{"compound": "Sc2Te3", "space_group": "R-3c, No. 167", "system": "(0001) surface plane, film 6.6 angstroms in thickness", "method": "HSE", "theoretical band gap [eV]": 1.42}
{"compound": "Rb4AuICl2", "space_group": "P2/m, No. 10", "system": "Te_Cl defect (site 2 of 2), 1 out of 8", "method": "GGA-PBEsol", "substitution energy [eV]": 3.47}
{"compound": "PtTe2", "space_group": "C2/m, No. 12", "system": "Nb_Pt defect, 1 out of 12", "method": "vdW-DF2", "density of states within about 0.4 eV of the Fermi level [states/eV per atom]": 0.405}
{"compound": "KCaAs", "space_group": "P4/nmm, No. 129", "method": "r²SCAN", "formation energy [eV/atom]": -1.04}
{"compound": "MgAl2GeO6", "space_group": "C2/c, No. 15", "system": "(110) surface plane, film 12.5 angstroms in thickness", "method": "HISS", "theoretical band gap [eV]": 4.54}
{"compound": "Ba2CaS3", "space_group": "Immm, No. 71", "method": "HSE", "theoretical band gap [eV]": 3.16}
{"compound": "CoO", "space_group": "P63mc", "system": "(10-10) surface, 7.0 Å film", "method": "r²SCAN", "remark": "not the ground state", "work function [eV]": 5.79, "expt.": "CoO (Fm-3m): work function = 4.6 eV (photoemission spectroscopy)"}
{"compound": "HfAg4Zn5", "space_group": "P4/mmm, No. 123", "method": "GGA-PBEsol", "remark": "without LO-TO splitting", "highest zone-center phonon frequency [cm-1]": 183}
{"compound": "CaY2Ru", "space_group": "P4/mmm, No. 123", "system": "(110) surface plane, film 7.2 angstroms in thickness", "method": "r²SCAN", "mean distance to the nearest neighbour [Å]": 3.055, "distance between the film's outermost nuclei [Å]": 5.574, "shortest distance between two atoms [Å]": 2.749}
{"compound": "La4AgAl", "space_group": "P4/mmm", "system": "(110) surface, 10.9 Å film", "method": "GGA-PBEsol", "work function [eV]": 3.17}
{"compound": "Y4Ru3Ni", "system": "slab model of the (100) surface, ~7 Å slab cut parallel to the {110} planes of the cubic parent structure", "method": "r²SCAN", "theoretical band gap [eV]": 0.00}
{"compound": "HoTiGe", "space_group": "P4/nmm, No. 129", "method": "PBEsol+DMFT", "largest lasting moment of a d shell in the paramagnet [μB]": 0.319, "largest instantaneous moment of a d shell [μB]": 1.658, "mass enhancement of the quasiparticles": 1.231}
{"compound": "Zr5Ru6Al", "space_group": "C2/m", "method": "r²SCAN", "density of states within about 0.4 eV of the Fermi level [states/eV per atom]": 0.262}
{"compound": "In7GaTe3Se5", "space_group": "P3m1, No. 156", "system": "neutral v_In defect (site 1 of 7), 48 atoms/cell", "method": "r2SCAN+D4", "remark": "doubtful", "net spin moment of the cell [μB]": 0.337, "largest spin moment on one atom [μB]": 0.038}
{"compound": "RbKAuSb", "space_group": "P21/m", "system": "Ca substituting for Rb, 1 in 8", "method": "MACE-MPA-0 (machine-learned potential)", "substitution energy [eV]": -0.03}
{"compound": "Mn4Fe2PtNi3", "space_group": "P4mm", "system": "(110) surface, 4.0 Å film", "method": "GGA-PBEsol", "theoretical band gap [eV]": 0.00}
{"compound": "Ag4Zn5", "space_group": "I4/mmm, No. 139", "system": "(100) surface plane, film 8.2 angstroms in thickness", "method": "GGA-PBEsol", "density of states within about 0.2 eV of the Fermi level [states/eV per atom]": 0.329}
{"compound": "ScZnGaO4", "space_group": "Imma, No. 74", "system": "Cd_Ga defect, 1 out of 4", "method": "HISS", "theoretical widest gap near the Fermi level [eV]": 3.634, "net spin moment of the cell [μB]": 1, "largest spin moment on one atom [μB]": 0.175}
{"compound": "Ta3Mo2", "space_group": "R-3m, No. 166", "system": "vanadium atom occupying a tantalum lattice site (next to 7 Mo and 7 Ta), 1 out of 21", "method": "r2SCAN+D3(BJ)-ATM", "density of states within about 0.4 eV of the Fermi level [states/eV per atom]": 0.739}
{"compound": "SrLa2P", "space_group": "Cm, No. 8", "method": "HSE", "density of states within about 0.4 eV of the Fermi level [states/eV per atom]": 1.024}
{"compound": "Ag3MnF7", "system": "slab model of the (010) surface, approximately 11 Å thick, indexed in the ordered unit cell, with Na on the outermost Ag sites", "method": "r²SCAN", "ionization energy [eV]": 5.68}
{"compound": "MnCuGa", "space_group": "P-6m2, No. 187", "system": "(11-20) surface plane, film 6.1 angstroms in thickness", "method": "PET-OMat-S (machine-learned potential)", "surface energy [J/m2]": 1.34}
{"compound": "Cu5Zn2Al", "system": "slab model of the (100) surface, ~7 Å thick ({110} of the parent tetragonal lattice)", "method": "HISS", "work function [eV]": 4.34}
{"compound": "LaYGa2O6", "space_group": "R32", "method": "SevenNet-0 (machine-learned potential)", "highest zone-centre vibration of the computed cell [cm⁻¹]": 658.3}
{"compound": "ScWO4", "space_group": "Cmmm, No. 65", "system": "(010) surface plane, film 3.5 angstroms in thickness", "method": "MS-PBEl", "density of states within about 0.2 eV of the Fermi level [states/eV per atom]": 0.574}
{"compound": "Ni2CuSn4", "space_group": "R-3m", "system": "(10-11) surface, 10.7 Å film", "method": "HSE", "density of states within about 0.2 eV of the Fermi level [states/eV per atom]": 0.305}
{"compound": "Ga8TeSe5S2", "space_group": "Pm, No. 6", "system": "Pb_Ga defect (site 1 of 8), 1 out of 32", "method": "r2SCAN+D3(BJ)", "lattice constant a [Å]": 6.526, "lattice constant b [Å]": 3.772, "lattice constant c [Å]": 16.24, "mean distance from the doped site to its 4 nearest neighbours [Å]": 2.761, "change in volume per atom [%]": 1.309}
{"compound": "Bi3SbSTe5", "space_group": "Cm, No. 8", "system": "neutral v_Bi defect (site 2 of 3), 30 atoms/cell", "method": "PBEsol+D3(BJ)", "remark": "doubtful: the moment doesn't fit the electron count, so bands are partly filled on this k-mesh", "net spin moment of the cell [μB]": 0.859, "largest spin moment on one atom [μB]": 0.139}
{"compound": "TiCu2", "space_group": "Cmcm, No. 63", "system": "(100) surface plane, film 7.9 angstroms in thickness", "method": "HSE", "work function [eV]": 4.90}
{"compound": "Mg3HgZn4Te8", "space_group": "P3m1, No. 156", "system": "Cu_Zn defect (site 1 of 4), 1 out of 12", "method": "r2SCAN+D3(BJ)-ATM", "substitution energy [eV]": 1.50}
{"compound": "Sc2S3", "space_group": "Fddd, No. 70", "system": "(001) surface plane, film 21.8 angstroms in thickness", "method": "DFT-LDA", "theoretical smallest direct gap [eV]": 1.091, "expt.": "bulk Sc2S3 (Fddd): band gap = 2.8 eV"}
{"compound": "Sr2Pd4P3", "space_group": "I-4m2, No. 119", "system": "(100) surface plane, film 8.4 angstroms in thickness", "method": "HSE", "work function [eV]": 3.68}